First-principles data

ordered CdS₀.₂₅Se₀.₇₅ (space group #215)
functional: r2SCAN
volume: 28.0 Å³ per atom

ordered AlSb₀.₇₅As₀.₂₅ (space group #4)
functional: HSE03
remark: doubtful: it includes the strain energy of another functional's geometry
energy of mixing from AlAs and AlSb in the Pa-3 structure: 18.76 meV/atom